Calculated properties

[PBEsol] CaAuGa (Imm2): near-Fermi-level density of states (DOS, window half-width ≈ 0.2 eV) = 0.482 states/eV per atom
[HSE06] Hf2S (P63/mmc), (11-20) surface, 5.0 Å film: near-Fermi-level density of states (DOS, window half-width ≈ 0.2 eV) = 0.601 states/eV per atom
[PBEsol] CoGa2Al6 (Immm), (010) surface, 11.9 Å film: near-Fermi-level density of states (DOS, window half-width ≈ 0.2 eV) = 0.423 states/eV per atom
[r²SCAN] TiPdSi (P-62m), (10-10) surface plane, 9.2-Å-thick slab: near-Fermi-level density of states (DOS, window half-width ≈ 0.2 eV) = 0.805 states/eV per atom